Computed values

When the aqueous oxidation of the Si-Si bond of SiH3-SiH3 (a cluster model of silicon) by H2O2 with HCl (multi-step oxidation pathway, 3 extra explicit waters, 1 mol L⁻¹ pre-associated etchant) is calculated with LC-ωPBE-D3(BJ)/SMD//B3LYP-D4 (remark: this method missed its lab check; in ωB97M-V/SMD it lies below a neighboring minimum, so is no barrier from that side), the TS2 free energy at 25 °C referenced to infinitely separated reactants (Si-O bond making, Si-Si and O-O bond breaking) is 146.1 kJ/mol.
When the Cl2-induced oxidation in water of the Ga–P linkage in a Ga(OH)2(H2O)–PH2 cluster representing GaP (3 additional explicit water molecules, 1 M etchant, stepwise oxidation) is calculated with ωB97M-V/C-PCM//B3LYP-D4 (remark: this method missed its lab check; in ωB97M-V/SMD it lies below a neighboring minimum, so is no barrier from that side; includes the metal's uptake of water; the metal may hold too few waters), the ΔG‡(TS2) with respect to the separated reactants for Ga–P bond scission at 25 °C is -233.4 kJ/mol.